Computed values

We ran DFT-PBE on a neutral Ga vacancy (next to 3 N) in Ga4N2PAs (P3m1) (32-atom cell, from the pure elements) and found that its E$_f$ is 2.97 eV.
We ran SevenNet-0 (machine-learned potential) on D019 Ni$_3$Sn(10$\bar{1}$0) surface (9.1 Å film) and found that its surface formation energy is 1.08 J/m2.
When Si$_4$GeC$_3$ (Pm, monoclinic) is calculated with DFT-PBE, the average distance from Ge to its 4 nearest neighbors is 2.168 Å and the average distance from C to its 4 nearest neighbors is 1.920 Å.
We ran DFT-r2SCAN on the (110) surface of W2MoSi6 (I4/mmm) (4.5 Å film) (remark: doubtful: it includes the strain energy of another functional's geometry) and found that its surface formation energy is 2.32 J/m2.